crystal  symmetry  system  functional  result
Pt2GeSi  Pmc21  -  GGA-PBE  DOS within ~0.2 eV of E$_F$ 0.248 states/eV per atom
tetragonal FeS  P4/nmm, #129  biaxially strained by +0.8% in the (001) plane  DFT-LDA  DOS within ~0.2 eV of E$_F$ 0.544 states/eV per atom; ⟨v$_F$⟩ 2.968 10⁵ m/s; E(ε) − E(0) 1.322 meV/atom; mean in-plane stress (negative in compression) 1.802 GPa